Calculated properties

Task: estimate the r2SCAN result for Sr4CaO5 in I4/m.
Answer: mean electronic relative permittivity 3.523, long-wavelength refractive index (mean over directions) 1.877 and birefringence (extraordinary less ordinary index) -0.001

Task: estimate the r2SCAN+D3(BJ)-ATM result for Cs2CdS2 in Ibam (+1.6% biaxial strain in the (010) plane).
Answer: mean electronic relative permittivity 3.732 and long-wavelength refractive index (mean over directions) 1.932

Q: What does r2SCAN give for B2Al2PAs3 in Cm (remark: doubtful)?
A: The mean electronic relative permittivity is 9.560 and the long-wavelength refractive index (mean over directions) is 3.092.

Task: estimate the r2SCAN result for RbCsSbF5 in Amm2.
Answer: mean electronic relative permittivity 2.360 and long-wavelength refractive index (mean over directions) 1.536

Task: estimate the r2SCAN result for Ga3InS4Te2 in Cm.
Answer: mean electronic relative permittivity 5.735 and long-wavelength refractive index (mean over directions) 2.395

Task: estimate the PBEsol result for Al2AsSb in C222 (remark: doubtful).
Answer: mean electronic relative permittivity 11.01, mean lattice thermal conductivity at 300 K 27.09 W/(m K), mean lattice thermal conductivity at 300 K with a single isotope of each element 27.45 W/(m K) and long-wavelength refractive index (mean over directions) 3.318

Task: estimate the PBEsol result for BiAlZn2O6 in R3 (remark: doubtful).
Answer: mean electronic relative permittivity 6.047 and long-wavelength refractive index (mean over directions) 2.459

Task: estimate the PBEsol result for AgIrS2 in R-3m (remark: doubtful).
Answer: mean electronic relative permittivity 12.81 and long-wavelength refractive index (mean over directions) 3.579

Task: estimate the N12 result for CaMgTl2Br6 in R-3.
Answer: mean electronic relative permittivity 3.842, long-wavelength refractive index (mean over directions) 1.960 and birefringence (extraordinary less ordinary index) -0.059

Q: What does r2SCAN+D4 give for RbCd2BO3Cl2 in R32?
A: The mean electronic relative permittivity is 2.416, the long-wavelength refractive index (mean over directions) is 1.554 and the birefringence (extraordinary less ordinary index) is -0.003.

Q: What does PBEsol give for Cd2ZnMgTe4 in Cm (biaxial ε∥ = -3%, (010) plane) (remark: doubtful)?
A: The mean electronic relative permittivity is 7.996 and the long-wavelength refractive index (mean over directions) is 2.828.

Task: estimate the PBEsol result for K3TeF in Pm-3m.
Answer: mean electronic relative permittivity 3.705, long-wavelength refractive index (mean over directions) 1.925 and birefringence (extraordinary less ordinary index) 0.000

Task: estimate the r2SCAN result for LuSeF in Cmcm.
Answer: mean electronic relative permittivity 4.834 and long-wavelength refractive index (mean over directions) 2.199

Task: estimate the PBEsol result for Li2HF in C2/m.
Answer: mean electronic relative permittivity 2.790 and long-wavelength refractive index (mean over directions) 1.670

Q: What does r2SCAN+D4 give for Na4K3RbS4 in I4mm?
A: The mean electronic relative permittivity is 3.259, the long-wavelength refractive index (mean over directions) is 1.805 and the birefringence (extraordinary less ordinary index) is 0.008.

Task: estimate the EV93 result for La2CdSiO6 in R-3 (keeping the MgLa2SiO6 lattice).
Answer: mean electronic relative permittivity 4.760, long-wavelength refractive index (mean over directions) 2.182 and birefringence (extraordinary less ordinary index) -0.059

Q: What does PBEsol give for InScYN3 in P2/m (remark: doubtful)?
A: The mean electronic relative permittivity is 9.518 and the long-wavelength refractive index (mean over directions) is 3.085.

Q: What does PBEsol give for CsIO3 in R3m?
A: The mean electronic relative permittivity is 3.699, the long-wavelength refractive index (mean over directions) is 1.923 and the birefringence (extraordinary less ordinary index) is -0.134.

Q: What does GAM give for Sr3PbS4 in Pmmm (on the lattice of Sr3PbSe4)?
A: The mean electronic relative permittivity is 5.382 and the long-wavelength refractive index (mean over directions) is 2.320.

Task: estimate the PBEsol result for Al2GaIn2N5 in I-4m2 (remark: doubtful).
Answer: mean electronic relative permittivity 6.470 and long-wavelength refractive index (mean over directions) 2.543

Task: estimate the HLE16 result for InHOSe in P2_1/m.
Answer: mean electronic relative permittivity 4.316 and long-wavelength refractive index (mean over directions) 2.078

Task: estimate the r2SCAN+D4 result for Ga3InP4 in Pmm2.
Answer: mean electronic relative permittivity 9.450 and long-wavelength refractive index (mean over directions) 3.074

Task: estimate the r2SCAN+D3(BJ)-ATM result for SnSi2Ge3N8 in Pm.
Answer: mean electronic relative permittivity 4.668 and long-wavelength refractive index (mean over directions) 2.161

Task: estimate the SG4 result for LaKCs2I6 in Fm-3m.
Answer: mean electronic relative permittivity 3.163, long-wavelength refractive index (mean over directions) 1.778 and birefringence (extraordinary less ordinary index) 0.000